The etch step (*Ge)(*Si)(*SiCl)GeCl + Cl(g) → (*Ge)(*SiCl)GeCl2 + *Si• (Cl• breaking the Ge-Si back bond, from the Ge side) on Si0.5Ge0.5(100)-(2×1), with one Cl on each dimer atom (at a site where one Ge atom starts bonded to Cl at 2.16, Si at 2.41, Si at 2.47, Ge at 2.44 Å, 1.22 nm² cell) was studied in HSE06-D3(BJ)//r²SCAN+rVV10 (remark: not checked against measurements; its electronic state is in doubt; one random arrangement of the alloy; other bonds change too; without the halogen atom's spin-orbit coupling), where its reaction energy (from the separated reactants to the product) equals -1.21 eV.
the gas-phase reaction Si(OCH3)3(CH2CH2CH3) + SiCl(OSiH3)3 → SiCl(OCH3)2(CH2CH2CH3) + Si(OCH3)(OSiH3)3 (second reactant: a molecular model of a chloride; surface modeled: silica) was studied in PBE0-D3(BJ)//ωB97X-D3(BJ) (remark: not checked against measurements), where its reaction enthalpy at 298 K equals -16.9 kJ/mol.
An N atom (bonded to 3 Si, and to Hf of the surface) of intact adsorbed trisilylamine on amorphous HfO2 surface with F at an areal density of 6.7 atoms/nm² (adsorption density 0.84 nm⁻²) was studied in PBEsol ΔSCF on r²SCAN+rVV10 geometries (remark: not checked against measurements; one small patch, and a learned potential made the glass; the surface is metastable, as it has a lower form), where its core-level N 1s binding-energy shift (relative to N bonded to 3 Si in gaseous SiH3(NSi2H6)) equals 0.53 eV.
Al incorporated on the Zn sublattice in MgZnO2 (magnesium zinc oxide) (Pmc21) (alloy with ordered site occupancies) was studied in r²SCAN with HSE06 band edges + a hydrogenic model with r²SCAN's band mass (remark: the host's gap may be too narrow; this method missed its lab check), where its transition level above valence band (+1/0) equals 3.78 eV and its transition level below conduction band (+1/0) equals 0.08 eV.
A defect pair of P incorporated on the N sublattice and a missing N atom in wurtzite gallium nitride (M_tot = 1 μ_B at q = +2, M_tot = 0 μ_B at q = +1) was studied in HISS + one-dimensional multiphonon theory with HSE06 coupling (remark: one charge is never the lowest (negative U); such values missed their lab check badly, and real capture can be far faster), where its direct multiphonon capture cross-section at 300 K (hole capture at charge +1) equals 7.4e-17 cm².
Within r²SCAN on HSE06 geometries, Pd on Zn's site in wurtzite ZnO (P63mc) (charge +1, spin 3/2, about C3v symmetry, nucleus: O with 4 Zn at 1.95 to 1.98 Å, 4.99 Å from the atom with the most spin, mean of 6 alike) (remark: in a test radical the isotropic part was over 25% off the all-electron value) is found to have an isotropic ¹⁷O hyperfine coupling a of -1.06 MHz and an axial ¹⁷O hyperfine coupling b (A∥ = a + 2b) of -0.72 MHz.
The band of the Al-N stretch of NH2 bonded to Al and Hf (one mode per cell) at the reacting site after the step N-H* + Hf(NMe2)4 → N-Hf(NMe2)3* + HNMe2 on (10-10) surface of AlN with one NH2 group bonded to each outermost aluminum and one hydrogen atom to each outermost nitrogen (simulation cell of 0.9 nm²) was studied in DFT-PBEsol (remark: not checked against measurements; the product may have lower forms), where its infrared intensity (per cell, field normal to the surface) equals 17 km/mol.
A defect pair of Mg incorporated on the Ga sublattice and N incorporated on the As sublattice in zinc-blende gallium arsenide (charge -1, C3v symmetry, local vibrational mode: the 3rd highest of 3) was studied in DFT-r2SCAN, where its harmonic wavenumber equals 307 cm-1, its harmonic wavenumber (64-site cell, one k-point) equals 311 cm-1, its harmonic wavenumber (¹⁵N in place of ¹⁴N at the defect's N) equals 306 cm-1 and its harmonic wavenumber (²⁶Mg in place of ²⁴Mg at the defect's Mg) equals 301 cm-1.
Cr incorporated on the Al sublattice in rhodium aluminide (RhAl) (Pm-3m) was studied in PBEsol on r²SCAN geometries (remark: not checked against measurements), where its solution energy (against bulk Cr and bulk Al) equals 2.25 eV.
Within optB88-vdW//rev-vdW-DF2, Al(Me-amd)(CH3) adsorbed on Al/Ru-terminated RuAl(110) (Me-amd: N,N'-dimethylacetamidinate) (remark: the same calculation in rev-vdW-DF2 missed its lab check) is found to have a formation energy (against Al(s), CH4(g), NH3(g) and H2(g)) of 1.68 eV.
Cr incorporated on the Zr sublattice in HZO (HfZrO4) (Cmmm) was studied in DFT-r2SCAN, where its local moment on the Cr atom (charge 0, in its PAW sphere) equals 1.95 μB, its local moment on the Cr atom (charge -1, in its PAW sphere) equals 2.66 μB and its local moment on the Cr atom (charge -2, in its PAW sphere) equals 3.24 μB.
Sn substituting for Zn near the a-Al2O3/a-InGaZn4O7 interface (at a depth of 1.4 Å in amorphous InGaZn4O7 from interface 2, 4-fold coordinated by O) was studied in HISS (remark: one site in one model; a metastable level in HSE06; the glass itself may hold the carrier; includes a wider rearrangement of the stack; not converged with the cell's size; the same calculation in HSE06 missed its lab check), where its transition level above valence band of amorphous InGaZn4O7 (+2/+1) equals 3.40 eV.